Computed values

| Compound | Space group | Functional | Heat of formation [eV atom⁻¹] |
|---|---|---|---|
| BaIn2As2 | R-3m | DFT (PBE) | -0.63 |